Calculated properties

HSE06-D3(BJ)//r2SCAN+rVV10 with a CCSD(T) cluster correction gives the etch step (*Ge)(*GeH)2GeH + HCl(g) → (*Ge)(*GeH)2GeCl + H2(g) (HCl replacing H) on (110) surface of germanium with every outermost atom terminated by a single hydrogen atom (1.36 nm² surface cell) (remark: r2SCAN+rVV10 missed its lab check on barriers) a reaction barrier measured from the adsorbed initial state of 1.66 eV and a saddle-point energy relative to the separated-reactant asymptote of 1.52 eV.
optB88-vdW//r2SCAN+rVV10 gives SiH3(NSi2H6) adsorbed on a full inhibitor layer of aniline (bound by aniline → C6H6N* + ½ H2; 2.0 per nm²), less one molecule per cell, on bare W(110) surface (1.48 nm² supercell) (remark: not checked against measurements) a molecular adsorption energy, E(surface + molecule) − E(surface) − E(molecule) of -4.93 eV.